When C on N's site next to C on Si's site in beta-Si3N4 in P63/m (charge +2, spin 1/2, on the N site with 3 Si at a mean 1.73 Å, about Cs symmetry, nucleus: N with 1 C at 1.44 Å and 2 Si at 1.74 Å, 1.44 Å from the atom with the most spin) is calculated with HSE06, the principal ¹⁴N hyperfine value (smallest in size) is -1.86 MHz, the principal ¹⁴N hyperfine value (middle in size) is -8.23 MHz, the principal ¹⁴N hyperfine value (largest in size) is -8.60 MHz and the core-polarization part of the isotropic ¹⁴N hyperfine coupling is -1.11 MHz.